{"compound": "tetragonal BaLaFeHfO6", "space_group": "I-4", "method": "MACE-MPA-0 (machine-learned potential)", "remark": "not the ground state", "V/N [Å^3/atom]": 13.6}
{"compound": "Cu3AsSe4", "space_group": "P-43m", "method": "DFT-r2SCAN", "V/N [Å^3/atom]": 21.5}